At the r2SCAN meta-GGA level, La_Ta in a-Ta<sub>4</sub>N<sub>5</sub> (site average) (remark: not checked against measurements; a learned potential made the glass; some hops differ from the host atom's; only 2 sites gave a value; sites were chosen for an easy hop of the host's atom) shows a dopant–vacancy pair binding energy, adjacent Ta vacancy, positive if attractive of 0.44 eV and a vacancy-hop activation energy relative to Ta self-diffusion (migration barrier difference minus binding energy) of -0.05 eV.